Simulation summary

At the r2SCAN+rVV10 level, a Pca2_1 HfO2 (100) slab in vacuum (8 cation layers) (unpassivated film, lattice optimized in the film plane, pre-relaxation areas, c is the polar axis) (remark: not checked against measurements; the k-mesh can miss a band edge) shows a bulk-referenced electron affinity (average of the two surfaces) of 3.27 eV.
At the r2SCAN+rVV10 level, a free-standing ZrO2 slab (parent phase: monoclinic P21/c, orientation: (-111), cation layers: 5) (3 H2O adsorbed on each surface per 44 Å² cell) (remark: not checked against measurements; sensitive to the arrangement of H; the k-mesh can miss a band edge) shows a bulk-referenced electron affinity (average of the two surfaces) of 2.07 eV.
According to r2SCAN+rVV10, a free-standing Hf0.5Zr0.5O2 slab (parent phase: monoclinic P21/c, orientation: (111), cation layers: 5) (Hf/Zr on alternate atomic planes, both surfaces substituted, each with 1 × (3 O → 2 N) per 49 Å² cell) (remark: not checked against measurements; the k-mesh can miss a band edge) has an electron affinity (EA) from the bulk conduction band minimum, higher-vacuum-level face of 2.33 eV and an electron affinity measured from the bulk E_C to the lower of the two surface vacuum levels of 2.24 eV.